Simulation summary

LiNbO3-type lithium metatantalate, Zr on the Ta site, 1/8 substitution by GGA-PBEsol -> cell length a 5.163 Å, lattice parameter c 13.86 Å, average of the 6 shortest interatomic distances from the doping site 2.077 Å, ΔV_atom/V_atom 1.323 %
ordered WS1.5Se0.5 in R3m, F on the S site (site 1 of 3), 1/12 substitution by PBE+D3(BJ) -> cell length a 3.173 Å, average of the 3 shortest interatomic distances from the doping site 2.324 Å, ΔV_atom/V_atom -1.222 %